At the RPBE//r2SCAN+rVV10 level, the reaction H* + H* → H2(g) (recombinative desorption) at the two atoms of the upper terrace's last dimer (Si-H and Si-H) on otherwise clean Si(001)-2×1 with rebonded SB steps (4.73 nm² cell) (remark: r2SCAN+rVV10 missed its lab check on barriers; the steps were kept buckled, though a level form with spins is lower in some methods) shows an activation barrier of 2.27 eV and a reverse barrier (from the adsorbed products) of 0.64 eV.
At the HSE06-D3(BJ)//r2SCAN+rVV10 level, the reaction O-AlMe(OiPr)* + NH2 → O-Al(OiPr)(CH2)* + NH3 (hydrogen abstraction by a radical; following O-H* + AlMe2(OiPr) → O-AlMe(OiPr)* + CH4; the grafted Al is bonded to one O and one OH of the surface) on (101)-oriented alpha-cristobalite SiO2 with a silanol number of 4.9 OH/nm2 (all single silanols) (1.63 nm² cell) (remark: not checked against measurements; a lower path may exist; depends by tenths of an eV on whether the radical is hydrogen-bonded; depends on whether the radical takes a hydrogen bond) shows an activation barrier (from the adsorbed state) of 0.28 eV, a transition-state energy (relative to the separated reactants) of 0.19 eV, a reverse barrier (from the adsorbed products) of 1.22 eV and an overall barrier (largest rise from any state to a later one, desorption included) of 0.69 eV.
At the RPBE//r2SCAN+rVV10 level, the etch step (*N)3SiF + H2O(g) → (*N)2SiF(OH) + *NH (H2O breaking the Si-N back bond) on amorphous Si3N4 with 4.3 × 10¹⁴ F/cm² and 4.3 × 10¹⁴ NH/cm² (at the Si that starts bonded to F at 1.58, N at 1.73, N at 1.77 and N at 1.80 Å, whose 1.80 Å bond breaks, 1.16 nm² cell) (remark: r2SCAN+rVV10 missed its lab check on barriers; a higher saddle may lie on the way; its edge-sharing tetrahedra may be unusually reactive; one patch of a glass that a learned potential made; one site of one small amorphous model; the surface is metastable, as it has a lower form) shows an activation barrier (from the adsorbed state) of 1.02 eV, a transition-state energy (relative to the separated reactants) of 0.82 eV and a reverse barrier of 1.96 eV.
At the HSE06-D3(BJ)//r2SCAN+rVV10 level, the reaction CH3* + H* → CH4(g) (recombinative desorption) at two neighbouring top atoms (Ge-CH3 and Ge-H) on otherwise H-covered Si(111) (1.15 nm² cell) (remark: r2SCAN+rVV10 missed its lab check on barriers; a state with two lone dangling bonds may have a lower, spin-polarized form) shows an activation barrier of 2.66 eV and a reverse barrier (from the adsorbed products) of 1.35 eV.